Simulation summary

Within PBEsol ΔSCF on r2SCAN+rVV10 geometries, an O atom (in C8H8O2Ru; bonded to C; one of 2 alike) of the adsorbed product of the step Ru(chd)(CO)3 → Ru(chd)(CO)2* + CO (chd = 1,3-cyclohexadiene) on hydroxylated (0001) surface of α-Al₂O₃ with a bridging OH density of 15.3 nm⁻² (coverage 0.73 per nm²) (remark: its lab check passed, but had no case like this; the product may have lower forms) is found to have a core-level O 1s binding energy (from the vacuum level of the adsorbate-free surface, calibrated to one measured line) of 537.32 eV and a core-level O 1s binding-energy shift (relative to the substrate's own line) of 2.98 eV.
A surface O atom (bonded to Si, and to O of the adsorbate; 1.5 Å below the adsorbate-free surface's top heavy atom) beside adsorbed atomic O on amorphous SiO₂ with 4.1 Si-CH₃ groups/nm² (coverage 0.69 per nm²) was studied in PBEsol ΔSCF on r2SCAN+rVV10 geometries (remark: its lab check passed, but had no case like this; one small patch, and a learned potential made the glass; at best metastable, as a reacted form is lower; a bond of the surface opens; less sure, as electrons probably drifted into a level that the hole pulls down), where its core-level O 1s binding energy (from the vacuum level of the adsorbate-free surface, calibrated to one measured line) equals 538.07 eV and its core-level O 1s binding-energy shift (relative to the substrate's own line) equals 0.76 eV.
Within r2SCAN ΔSCF on r2SCAN+rVV10 geometries, an O atom (in CHO2; bonded to C, and to In of the surface) of reacted HCOOH (split into CHO2 (on In and Zn) and H (on O)) on bare a-InGaZnO₄ surface (coverage 0.86 per nm²) (remark: its lab check passed, but had no case like this; one small patch, and a learned potential made the glass; other products may be lower) is found to have a core-level O 1s binding energy (from the vacuum level of the adsorbate-free surface, calibrated to one measured line) of 538.22 eV, a core-level O 1s binding-energy shift (relative to the substrate's own line) of 2.18 eV, an initial-state part of the O 1s shift (relative to the substrate's own line) of 0.94 eV and a final-state (screening) part of the O 1s shift (relative to the substrate's own line) of 1.24 eV.
A surface O atom (bonded to H and Hf, and to Ta of the adsorbate; 0.1 Å above the adsorbate-free surface's top heavy atom) beside intact adsorbed Ta(NMe2)5 on hydroxylated (1̄11) surface of monoclinic HfO₂ with 2.3 terminal and 2.3 bridging OH groups per nm² (coverage 0.76 per nm²) was studied in HSE06 ΔSCF on r2SCAN+rVV10 geometries (remark: its lab check passed, but had no case like this; at best metastable, as a reacted form is lower), where its core-level O 1s binding energy (from the vacuum level of the adsorbate-free surface, calibrated to one measured line) equals 535.91 eV and its core-level O 1s binding-energy shift (relative to the substrate's own line) equals 0.71 eV.